Computed values

surface dissociation step SiF2I2* + * → SiF2I* + I* on Ni/Si-terminated NiSi(111) / harmonic transition-state theory on r²SCAN+rVV10//rev-vdW-DF2 (remark: the same calculation in rev-vdW-DF2 missed its lab check on barriers) / log10(k_f/s⁻¹) at 200 °C: 9.8 / log10(k_f/s⁻¹) at 300 °C: 10.4 / log10(k_f/s⁻¹) at 400 °C: 10.8 / lg(k_rev/s⁻¹) at 300 °C, site-normalised, unit coverages: -6.0 / log10 of the probability of reaction per surface impingement from the gas at 300 °C: -1.6
amorphous Ga2O3, Ga atom (bonded to 4 O and 1 H; to 5 O without the defect; 1.77 Å from the defect) at an O vacancy holding one H (charge +1; as H on metal; the missing O was bonded to 3 Ga; nearest metals Ga at 1.7 Å, Ga at 1.9 Å, Ga at 2.5 Å, Ga at 3.1 Å and Ga at 3.5 Å) / DFT-r2SCAN (remark: not checked against measurements; a learned potential made the glass; without the cell's charged background, about 0.2 eV higher per unit of positive charge; with the core hole its sign may differ) / initial-state ΔBE(Ga 1s) vs. the Ga mean in the defect-free film: 0.56 eV / defect-induced initial-state shift in the Ga 1s binding energy of the same atom: 0.64 eV